{"formula": "Ag1 Cl6 Cr1 Tl1", "sg": "C2", "xc": "HSE06", "theoretical least direct gap [eV]": 1.05, "theoretical band gap with spin-orbit coupling [eV]": 1.00}
{"formula": "Ca1 Mn1 O8 Se2", "sg": "R-3", "xc": "HSE06", "theoretical least direct gap [eV]": 4.12}
{"formula": "K1 Na1 O5 Si2", "sg": "P21/c", "xc": "HSE06", "theoretical least direct gap [eV]": 6.42, "theoretical band gap with spin-orbit coupling [eV]": 6.42}
{"formula": "Br6 Ce1 Pu1", "sg": "C2/m", "xc": "r²SCAN+rVV10", "theoretical least direct gap [eV]": 0.63, "theoretical band gap with spin-orbit coupling [eV]": 0.74}
{"formula": "C8H18N2O12Se2V2", "sg": "P-1", "xc": "r²SCAN+U+rVV10", "theoretical least direct gap [eV]": 2.46}
{"formula": "Br1 F5 O3 Te1", "sg": "P21/c", "xc": "r²SCAN+rVV10", "theoretical least direct gap [eV]": 3.23, "theoretical band gap with spin-orbit coupling [eV]": 3.09}
{"formula": "At1 Fe1 O6 Ra1", "sg": "P312", "xc": "HSE06", "theoretical least direct gap [eV]": 1.93, "theoretical band gap with spin-orbit coupling [eV]": 1.91}
{"formula": "Co5 Rb1 S8", "sg": "C2/m", "xc": "r2SCAN", "theoretical least direct gap [eV]": 0.82}